DFT results

Crystal	Space group	Method	Colour CIELAB (L*)	Colour CIELAB (a*)	Colour CIELAB (b*)	Colour CIELAB (C*)
LaPd10Pt2	Fmmm, No. 69	r2SCAN meta-GGA	81	0.00	1	2
SrCuAg	I-4m2	r2SCAN meta-GGA	84	-2	5	5
Y3Mg3PtZn2	P-62m, No. 189	r2SCAN meta-GGA	84	-6	16	17
Ho3Ni6Al2	Im-3m, No. 229	r2SCAN meta-GGA	85	-1	11	11
AuZn2	Cmcm, No. 63	r2SCAN meta-GGA	83	5	-2	6
HfV2H4	I41/a	r2SCAN meta-GGA	82	-3	4	6
TaPd6Ag	P4/mmm, No. 123	r2SCAN meta-GGA	85	0.00	2	2
CaMg2Cu2Si2	R-3m, No. 166	r2SCAN meta-GGA	72	3	-11	12
CsCl-type LuCd	Pm-3m, No. 221	r2SCAN meta-GGA	77	0.00	3	3
Sr3Au2Al9	Immm, No. 71	r2SCAN meta-GGA	81	1	0.00	1
AuGeTe	P1, No. 1	r2SCAN+rVV10	75	0.00	1	1
Mg3Pd12Zn	P4/mmm	r2SCAN meta-GGA	81	1	-2	2
SrAu2GaSn	P4/nmm, No. 129	r2SCAN meta-GGA	84	-2	11	11
CaPd3Al	Cm, No. 8	r2SCAN meta-GGA	78	1	4	4
ZrMoMn4	F-43m, No. 216	r2SCAN meta-GGA	79	0.00	0.00	0.00
BaMgPt	Pnma	r2SCAN meta-GGA	76	2	17	17
MnRh2Al3	P4/mmm, No. 123	r2SCAN meta-GGA	75	0.00	3	3
Sr2Pd3InGe4	P-4m2, No. 115	r2SCAN meta-GGA	77	2	13	13
Y3MoB7	Cmcm, No. 63	r2SCAN meta-GGA	71	-1	3	3
Zr4InGeC2	P-6m2	r2SCAN meta-GGA	76	-1	5	5
TiV2Ni	P4mm, No. 99	r2SCAN meta-GGA	80	2	3	4
Pd9PtGa2	P4/mmm	r2SCAN meta-GGA	83	1	4	4
BaPt2GeBi	P21/m	r2SCAN meta-GGA	77	-6	12	13
CoSn8	P-62m, No. 189	r2SCAN meta-GGA	89	0.00	0.00	1